We ran DFT-PBE on Li₁₄Si₃B₃ (Pm) and found that its heat of formation is -0.15 eV per atom.
When Pt₂SnSe₆ (P3̄1m) is calculated with r²SCAN+rVV10, the heat of formation is -0.46 eV per atom.
We ran DFT-r2SCAN on K₃Sc₂Sb₃ (C2/m) and found that its heat of formation is -0.73 eV per atom.
We ran r²SCAN+rVV10 on Cs₂AgLaCl₆ (Fm3̄m) and found that its heat of formation is -2.22 eV per atom.